DFT results

Q: What does r2SCAN+SOC give for holes in BiSc(BO3)2 (R-3)?
A: The highest power factor normalised by the relaxation time at 300 K is 28 ×10¹⁰ W/(m K² s), the highest power factor normalised by the relaxation time at 600 K is 45 ×10¹⁰ W/(m K² s) and the highest power factor normalised by the relaxation time at 900 K is 50 ×10¹⁰ W/(m K² s).

Q: What does r2SCAN+SOC give for Ba3Te2Se (#71)?
A: The undoped thermopower at 900 K with ∇T along a is -379 μV K⁻¹, the Seebeck coefficient along b at zero doping and T = 900 K is -367 μV K⁻¹ and the Seebeck coefficient along c at zero doping and T = 900 K is -408 μV K⁻¹.

Task: estimate the r²SCAN result for Nb2FeNiSn2 (#122).
Answer: cV(298 K) 0.257 kJ/(kg K)

Task: estimate the r²SCAN result for Ca3ZnON2 (#123).
Answer: one-dimensional rms displacement of Ca atoms at 298 K 0.077 Å, one-dimensional rms displacement of Zn atoms at 298 K 0.084 Å, one-dimensional rms displacement of O atoms at 298 K 0.087 Å and one-dimensional rms displacement of N atoms at 298 K 0.082 Å